Calculated properties

1. Al₂Ga₃InP₃Sb₂As (space group P1, No. 1): PBEsol ΔH_f -0.23 eV/atom
2. vanadium aluminum fluoride VAlF₅ (space group Immm, No. 71), (001) surface, thickness t = 7.6 Å: HSEsol magnetic moment 0.43 μB per atom
3. SiO2 (space group P1), Fe substituting for Si (site 4 of 4), 1 in 8: HSE06 theoretical energy gap between occupied and unoccupied states 2.440 eV, net μ_spin per cell 4 Bohr magnetons, highest spin moment of any atom 3.233 Bohr magnetons
4. titanium vanadium nitride TiV₂N (space group P4/nmm, No. 129), (100) surface, thickness t = 7.5 Å: PBEsol surface energy σ 2.97 J m⁻²
5. intermetallic RuRh, (10-11)-cut slab, ~9 Å thick ({20-21} of the parent hexagonal lattice), outermost Rh replaced by Pt: HISS work function 5.07 eV
6. calcium copper arsenide CaCu₆As₂ (space group P4/mmm, No. 123), neutral As-site vacancy, 36-atom cell, μ_i = μ_i(pure element): r2SCAN energy of formation 1.29 eV
7. copper mercury fluoride CuHgF₅ (space group P-1, No. 2), Cd substituting for Hg, on 1 of 4 sublattice sites: LDA (remark: doubtful: the run may have ended in a false, metastable or unconverged electronic or spin state) theoretical largest energy gap near the Fermi level 1.486 eV, theoretical energy gap between occupied and unoccupied states 0.000 eV
8. Al₃InN₂P₂(11-20) surface (space group P3m1, No. 156), thickness t = 8.8 Å: vdW-DF-cx ionisation energy 4.67 eV
9. intermetallic MgCu₄In (space group F-43m, No. 216): SG4 electronic density of states near the Fermi level (within about 0.4 eV) 0.395 states/eV per atom
10. CaRh2GaGe (space group I4mm), (100) surface, 6.2 Å film: SG4 (remark: doubtful: it includes the strain energy of another functional's geometry) surface energy σ 1.67 J m⁻²
11. LaY5As6 (space group C2/m), neutral As interstitial, 36-atom cell, from the pure elements: PET-OMat-S (machine-learned potential) energy of formation 2.84 eV
12. strontium titanium tantalum oxide Sr₂TiTaO₆ (space group Fm-3m, No. 225): LDA electronic density of states near the Fermi level (within about 0.4 eV) 0.195 states/eV per atom
13. Cu15In4 (space group P4/mmm): PBEsol ΔH_f 0.08 eV/atom
14. Nb2Ni7 (space group C2/m): r²SCAN+rVV10 ΔH_f -0.25 eV/atom
15. In₈P₆AsSb (space group Pm, No. 6), neutral As interstitial, 32-atom cell, μ_i = μ_i(pure element): HSE06 (remark: doubtful: it includes the strain energy of another functional's geometry) energy of formation 3.33 eV
16. cadmium zinc sulfide Cd₅Zn₂S₇ (space group Cm, No. 8), neutral S-site vacancy (site 4 of 7), 28-atom cell, μ_i = μ_i(pure element): HSE06 (remark: doubtful: it includes the strain energy of another functional's geometry) energy of formation 2.83 eV
17. intermetallic Sc₄RhPt₂Zn(10-10) surface (space group R-3m, No. 166), thickness t = 5.3 Å: HSE06 electronic density of states near the Fermi level (within about 0.2 eV) 0.592 states/eV per atom
18. francium lithium mercury selenide FrLiHgSe₂ (space group I-4m2, No. 119), S substituting for Se, on 1 of 10 sublattice sites: r2SCAN energy of substitution 0.02 eV
19. intermetallic Ba₂Au₃Zn₄Sn (space group C222, No. 21), Ag substituting for Zn (site 2 of 3), on 1 of 12 sublattice sites: r2SCAN energy of substitution 0.29 eV
20. CaAuIn (space group Pnma), (100) surface, 10.9 Å film: r²SCAN+D4 electronic density of states near the Fermi level (within about 0.2 eV) 0.496 states/eV per atom
21. intermetallic Pd₂AuSn₄(0001) surface (space group R-3m, No. 166), thickness t = 9.2 Å: HSE06 theoretical band-gap energy 0.00 eV
22. zirconium silicide Zr₅Si₃ (space group P-31m, No. 162): LDA electronic density of states near the Fermi level (within about 0.4 eV) 0.534 states/eV per atom
23. intermetallic NiCu₆Al (space group P4/mmm, No. 123), Ag substituting for Cu (next to 2 Al, 8 Cu and 2 Ni), on 1 of 24 sublattice sites: PBEsol energy of substitution 0.54 eV
24. ScBiSe3 (space group P21/m): HSE06 ΔH_f -1.16 eV/atom
25. Ag2ZnSiO4 (space group Pc), Ru substituting for Ag (site 2 of 2), 12.5% Ru: r2SCAN lattice parameter along the a axis 5.439 Å, lattice parameter b 5.523 Å, c-axis lattice parameter 8.618 Å, mean distance between the dopant and its 4 nearest neighbours 2.258 Å, volume change per atom -0.687 %
26. intermetallic BaRhZn₂ (space group R3m, No. 160), Fe substituting for Rh, on 1 of 8 sublattice sites: LDA electronic density of states near the Fermi level (within about 0.4 eV) 0.603 states/eV per atom, degree of spin polarisation around E_F -13.86 %, net μ_spin per cell 2.238 Bohr magnetons, highest spin moment of any atom 2.289 Bohr magnetons
27. Hg2SSe (space group I-42d), neutral S vacancy, 32-atom cell, from the pure elements: vdW-DF2 (remark: doubtful: it includes the strain energy of another functional's geometry) energy of formation -0.20 eV
28. titanium vanadium silicide Ti₂VSi₃ (space group Amm2, No. 38): r2SCAN mean atomic volume 13.9 Å3/atom
29. intermetallic RuPt₃ (space group P4/mmm, No. 123): r2SCAN ΔH_f -0.02 eV/atom
30. BaAu (space group Pnma), (100) surface, 16.5 Å film: r2SCAN electronic density of states near the Fermi level (within about 0.2 eV) 0.726 states/eV per atom
31. Rb₃O₄F(110) surface (space group I4/mmm, No. 139), thickness t = 11.4 Å: PBEsol theoretical band-gap energy 0.00 eV
32. intermetallic LaPtAuGa₂(110) surface (space group P4/nmm, No. 129), thickness t = 6.6 Å: HSE06 (remark: doubtful: it includes the strain energy of another functional's geometry) surface energy σ 1.20 J m⁻²